DFT results

1. H-Ge(100) surface (2×1, 1 H on each dimer atom), etch step (*Ge)2(*GeH)Ge(OH) + HF(g) → (*Ge)2GeF(OH) + *GeH2 (HF breaking the Ge-Ge dimer bond), 1.28 nm² surface cell: r²SCAN+rVV10 length of the new Ge-F bond in the product 1.76 Å, length of the new Ge-H bond in the product 1.53 Å
2. interstitial C atom in the vicinity of the a-SiO2/a-InGaZnO4 interface, a-InGaZnO4, 1.4 Å from interface 2, bonding 1 Ga + 2 O (charge +2) / 2 O + 1 Zn (charge 0): HISS (remark: one site in one model; one charge is only metastable; the glass itself may hold the carrier; includes a wider rearrangement of the stack; not converged with the cell's size; the same calculation in HSE06 missed its lab check) transition level above valence band of amorphous InGaZnO4 (+2/+1) 3.80 eV
3. SiO2/GaN system (polar GaN orientations), interstitial H (charge +1; 3.4 Å into the amorphous SiO2 from the interface at the N face (000-1) of GaN; nearest its centre are H at 0.0 Å, O at 1.0 Å and Si at 2.3 Å) in a stack: PBEsol on HSE06 geometries (remark: atoms' shifts narrowly missed their lab check; one small model of the interface) initial-state O 1s binding-energy shift caused by the defect (one atom 1.0 Å from the defect's centre) 3.13 eV, initial-state Si 2p binding-energy shift caused by the defect (one atom 2.3 Å from the defect's centre) 1.57 eV, initial-state Ga 2p binding-energy shift caused by the defect (one atom 2.4 Å from the defect's centre) 1.35 eV, initial-state O 1s binding-energy shift caused by the defect (mean over 2 atoms 2.5 Å from the defect's centre) 0.75 eV, initial-state O 1s binding-energy shift caused by the defect (one atom 2.6 Å from the defect's centre) 0.64 eV, initial-state O 1s binding-energy shift caused by the defect (one atom 2.8 Å from the defect's centre) 0.89 eV
4. β-Si3N4(0001) with 6.0 NH2 and 6.0 NH per nm², O atom (in a molecule with no bond to the surface; bonded to C and Si; one of 3 alike) of intact adsorbed (3-aminopropyl)triethoxysilane, coverage 0.67 per nm²: r²SCAN ΔSCF on r²SCAN+rVV10 geometries (remark: its lab check passed, but had no case like this) core-level O 1s binding energy (from the vacuum level of the adsorbate-free surface, calibrated to one measured line) 536.70 eV
5. α-cristobalite SiO2(101) with 4.9 single silanols per nm², reaction O-AlMe(OH)* + H2O → O-Al(OH)2* + CH4 (co-reactant's ligand exchange; following O-H* + AlMe3 → O-AlMe2* + CH4 and then O-AlMe2* + H2O → O-AlMe(OH)* + CH4; the grafted Al is bonded to one O and one OH of the surface), 1.63 nm² cell: HSE06-D3(BJ)//r²SCAN+rVV10 lowest unoccupied level of the slab (after the step, with any gaseous product gone, relative to vacuum) -1.31 eV
6. α-As2Te3 (C2/m), Ba on As's site, on the 4i site with 3 Te neighbours at a mean 2.67 Å: r²SCAN+rVV10 distance from the Ba atom to its nearest neighbour, Te (charge +1) 3.30 Å, displacement of the Ba atom from the lattice site (charge +1) 0.58 Å, distance from the Ba atom to its nearest neighbour, As (charge -1) 3.28 Å, displacement of the Ba atom from the lattice site (charge -1) 0.88 Å
7. hexagonal Ti3SiC2 (titanium silicon carbide) (P63/mmc), Mn-on-C substitution: PBEsol on r²SCAN geometries (remark: not checked against measurements) solution energy (against bulk Mn and diamond) 5.10 eV
8. solid Re(C8H7)(CO)3 (C8H7 has SMILES C1=Cc2ccc[c-]2C1), 2 formula units per primitive cell of the P-1 molecular crystal: rev-vdW-DF2 (remark: this method missed its lab check on differences between like compounds; this functional's sublimation energies depend on the pseudopotentials) static sublimation energy (no vibrations) 104.6 kJ/mol, sublimation enthalpy at 298 K 99.0 kJ/mol, energy to separate the crystal into unrelaxed molecules 107.3 kJ/mol, energy change of a free molecule on relaxing from its shape in the crystal -2.7 kJ/mol